DFT results

NaMgAgF6 (P312) / SCAN / ΔHf -2.42 eV per atom
SrTa2O6 (C2/m), +1.2% shear strain between [100] and [010] / DFT (r2SCAN) (remark: without LO-TO splitting) / highest-frequency Γ mode without LO–TO splitting 859 1/cm
KCu2BiCl6 (R-3) / DFT (r2SCAN) / V/N 28.9 Å³/atom
tetragonal Sr2Zn3Al5 (P-4m2) / DFT (r2SCAN) / electron-phonon resistivity at 300 K 18.4 μΩ·cm
trigonal Zr4CSb2P (P-3m1) / LAK / computed band gap 0.00 eV
tetragonal Ca2Ni (I4/mcm) / DFT (r2SCAN) / electronic density of states near the Fermi level (within about 0.2 eV) 0.613 states/eV per atom / direction-averaged Drude plasma frequency 3.263 eV / basal-plane Drude plasma energy ħω_p 3.055 eV / c-axis Drude plasma frequency 3.643 eV / ρ × λ (directional average) 19.56 10⁻¹⁶ Ω m² / in-plane ρλ product 22.02 10⁻¹⁶ Ω m²
cubic CsRbSe (F-43m) / BEEF-vdW (remark: without LO-TO splitting) / highest-frequency Γ mode without LO–TO splitting 85 1/cm
MoRh2 (Cmcm) / DFT (LDA) / ΔHf -0.28 eV per atom
monoclinic GaAlIn2Sb4 (Cm) / SevenNet-0 (machine-learned potential) (remark: without LO-TO splitting) / highest-frequency Γ mode without LO–TO splitting 280 1/cm
hexagonal Zr2Zn (P6_3/mmc) / DFT (r2SCAN) / V/N 20.0 Å³/atom
TaV2SiC4 (P3m1), +2% biaxial strain in the (10-10) plane, other dimensions held / DFT (r2SCAN) / lowest zone-centre optic mode frequency (negative when imaginary) 80.58 1/cm
LaNiGe3 (I4mm) / hybrid DFT (HSE06) / electronic density of states near the Fermi level (within about 0.2 eV) 0.180 states/eV per atom